DFT results

r2SCAN, of the electrons alone run on LiBr3·H2O (Cm) finished: Δn = 0.650, optical index n = 1.801
HSE06, of the electrons alone, at long wavelengths run on thallium hexafluoroaluminate (Fm-3m) finished: Δn = 0.000, optical index n = 1.700
HSE06, of the electrons alone, at long wavelengths run on SrBiO2Br (Cmcm) finished: Δn = 0.145, optical index n = 1.980
r2SCAN, of the electrons alone, at long wavelengths run on K2PdAs2 (Cmcm) finished: Δn = 0.613, optical index n = 2.745